Simulation summary

* c-In2O3, oxygen-site selenium (Se_O), charge +1, spin 1/2, about C1 symmetry, nucleus: In with 6 O at 2.11 to 2.27 Å, 4.48 Å from the atom with the most spin: HSE06 (remark: this charge is never the stable one; rough, as it's sensitive to the k-mesh; the isotropic part lacks core polarization) ¹¹⁵In isotropic hyperfine constant -49.4 MHz, anisotropic ¹¹⁵In hyperfine interaction constant b (A∥ = a + 2b) 6.92 MHz